Calculated properties

With HSE03+SOC, we obtain for orthorhombic Ti4N3O in Cmmm a computed energy band gap of 0.00 eV.
Calculations on orthorhombic Cd4BeSTe4 in Imm2 with r²SCAN yield a highest zone-center phonon frequency of the computed cell of 453.1 cm-1.
With SevenNet-0+D3(BJ) (machine-learned potential), we obtain for rhombohedral Ga4InP3As2 in R3m (ε_[11-20] = +0.5%, uniaxial) an E_strain of 0.120 meV/atom and a uniaxial normal stress (compression negative) of 0.354 GPa.
With PBEsol+DMFT, we obtain for tetragonal NiTiCaAs2 in I-4m2 a largest screened d-shell local moment in the paramagnetic phase of 0.092 Bohr magnetons, a maximum short-time (τ = 0) d-shell moment of 1.624 Bohr magnetons and an effective mass enhancement of 1.294.